non-spin-polarized r2SCAN+rVV10//rev-vdW-DF2 gives CCHCHCHC* → CCHCHCC* + H* on IrAl(110) (remark: the same calculation in rev-vdW-DF2 missed its lab check; these minima needn't be the lowest) a forward barrier from the local minimum just before the transition state of 0.856 eV and a reverse barrier from the local minimum just after the transition state of 0.677 eV.

non-spin-polarized r2SCAN+rVV10//rev-vdW-DF2 predicts that the reaction Ir(MeCp)* → Ir(cyclo[C(CH2)CHCHCHCH])* + H* on Ir(111) (remark: the same calculation in rev-vdW-DF2 missed its lab check; these minima needn't be the lowest) has a forward barrier from the local minimum just before the transition state of 1.023 eV and a reverse barrier from the local minimum just after the transition state of 0.066 eV.

non-spin-polarized r2SCAN+rVV10//rev-vdW-DF2 predicts that Mo(OH)Cl3(a) → MoOCl3(a) + H(a) on the Mo(110) facet (remark: the same calculation in rev-vdW-DF2 missed its lab check; these minima needn't be the lowest) has a forward barrier from the local minimum just before the transition state of 0.345 eV and a reverse barrier from the local minimum just after the transition state of 1.822 eV.

non-spin-polarized r2SCAN+rVV10//rev-vdW-DF2 gives (CH3)2NNH2* → N(CH3)2* + NH2* on Rh(111) (remark: the same calculation in rev-vdW-DF2 missed its lab check; these minima needn't be the lowest) a forward barrier from the local minimum just before the transition state of 0.485 eV and a reverse barrier from the local minimum just after the transition state of 1.601 eV.

non-spin-polarized r2SCAN+rVV10//rev-vdW-DF2 gives the reaction CH2OH* → HCHO* + H* on Cu(111) (remark: the same calculation in rev-vdW-DF2 missed its lab check; these minima needn't be the lowest) a forward barrier from the local minimum just before the transition state of 1.037 eV and a reverse barrier from the local minimum just after the transition state of 1.039 eV.

non-spin-polarized r2SCAN+rVV10//rev-vdW-DF2 predicts that the reaction H2* + I* → HI* + H* on Al3Ta(110) (remark: the same calculation in rev-vdW-DF2 missed its lab check; these minima needn't be the lowest) has a forward barrier from the local minimum just before the transition state of 1.610 eV and a reverse barrier from the local minimum just after the transition state of 0.001 eV.

non-spin-polarized r2SCAN+rVV10//rev-vdW-DF2 in VASP gives the reaction CH2NC* → CHNC* + H* on δ-Ni2Si(100) (remark: the same calculation in rev-vdW-DF2 missed its lab check; these minima needn't be the lowest) a forward barrier from the local minimum just before the transition state of 0.441 eV and a reverse barrier from the local minimum just after the transition state of 0.266 eV.

non-spin-polarized r2SCAN+rVV10//rev-vdW-DF2 predicts that the reaction chd* → cyclo[CH2CHCHCHCHCH]* + H* on C49-TiSi2(021) (chd: 1,3-cyclohexadiene) (remark: the same calculation in rev-vdW-DF2 missed its lab check; these minima needn't be the lowest) has a forward barrier from the local minimum just before the transition state of 0.101 eV and a reverse barrier from the local minimum just after the transition state of 0.564 eV.

non-spin-polarized r2SCAN+rVV10//rev-vdW-DF2 gives the reaction CH2* → CH* + H* on Al3Ti(110) (remark: the same calculation in rev-vdW-DF2 missed its lab check; these minima needn't be the lowest) a forward barrier from the local minimum just before the transition state of 0.684 eV and a reverse barrier from the local minimum just after the transition state of 0.307 eV.

non-spin-polarized r2SCAN+rVV10//rev-vdW-DF2 predicts that SiHI* → SiH* + I* on NiSi(111) (remark: the same calculation in rev-vdW-DF2 missed its lab check; these minima needn't be the lowest) has a forward barrier from the local minimum just before the transition state of 0.283 eV and a reverse barrier from the local minimum just after the transition state of 0.915 eV.

non-spin-polarized r2SCAN+rVV10//rev-vdW-DF2 gives the reaction cyclo[CH(SiCl2)CHCHCHCH]* → cyclo[CH(SiCl)CHCHCHCH]* + Cl* on NiSi2(111) (remark: the same calculation in rev-vdW-DF2 missed its lab check; these minima needn't be the lowest) a forward barrier from the local minimum just before the transition state of 0.978 eV and a reverse barrier from the local minimum just after the transition state of 0.624 eV.

non-spin-polarized r2SCAN+rVV10//rev-vdW-DF2 predicts that the reaction CH3CNCH3* → CH3NCCH2* + H* on MnP-type RhSi(011) (remark: the same calculation in rev-vdW-DF2 missed its lab check; these minima needn't be the lowest) has a forward barrier from the local minimum just before the transition state of 1.289 eV and a reverse barrier from the local minimum just after the transition state of 0.946 eV.

non-spin-polarized r2SCAN+rVV10//rev-vdW-DF2 in VASP predicts that the reaction AlH(CH2CHCH2)* → AlH* + CH2CHCH2* on RhAl(110) (remark: the same calculation in rev-vdW-DF2 missed its lab check; these minima needn't be the lowest) has a forward barrier from the local minimum just before the transition state of 0.777 eV and a reverse barrier from the local minimum just after the transition state of 0.434 eV.

non-spin-polarized r2SCAN+rVV10//rev-vdW-DF2 predicts that the reaction Hdmpd* → dmpd* + H* on Ru(10-11) (Hdmpd: 2,4-dimethyl-1,3-pentadiene, dmpd: 2,4-dimethylpentadienyl) (remark: the same calculation in rev-vdW-DF2 missed its lab check; these minima needn't be the lowest) has a forward barrier from the local minimum just before the transition state of 0.009 eV and a reverse barrier from the local minimum just after the transition state of 0.482 eV.

non-spin-polarized r2SCAN+rVV10//rev-vdW-DF2 in VASP gives SiBr2* → SiBr* + Br* on TiSi(210) (remark: the same calculation in rev-vdW-DF2 missed its lab check; these minima needn't be the lowest) a forward barrier from the local minimum just before the transition state of 0.179 eV and a reverse barrier from the local minimum just after the transition state of 0.195 eV.

non-spin-polarized r2SCAN+rVV10//rev-vdW-DF2 gives the reaction SiI2OH* → SiIOH* + I* on CsCl-type RuSi(110) (remark: the same calculation in rev-vdW-DF2 missed its lab check; these minima needn't be the lowest) a forward barrier from the local minimum just before the transition state of 0.174 eV and a reverse barrier from the local minimum just after the transition state of 0.017 eV.

non-spin-polarized r2SCAN+rVV10//rev-vdW-DF2 in VASP predicts that the reaction Al(EtCp)(CH3)* → Al(CH3)* + (EtCp)* on NiAl(110) (remark: the same calculation in rev-vdW-DF2 missed its lab check; these minima needn't be the lowest) has a forward barrier from the local minimum just before the transition state of 0.274 eV and a reverse barrier from the local minimum just after the transition state of 0.344 eV.

non-spin-polarized r2SCAN+rVV10//rev-vdW-DF2 gives the reaction Al(MeCp)(CH3)2* → Al(CH3)2* + (MeCp)* on Al3Sc(111) (remark: the same calculation in rev-vdW-DF2 missed its lab check; these minima needn't be the lowest) a forward barrier from the local minimum just before the transition state of 0.075 eV and a reverse barrier from the local minimum just after the transition state of 0.876 eV.

non-spin-polarized r2SCAN+rVV10//rev-vdW-DF2 gives the reaction SiH2I2* → SiHI2* + H* on tetragonal MoSi2(112) (remark: the same calculation in rev-vdW-DF2 missed its lab check; these minima needn't be the lowest) a forward barrier from the local minimum just before the transition state of 0.207 eV and a reverse barrier from the local minimum just after the transition state of 1.117 eV.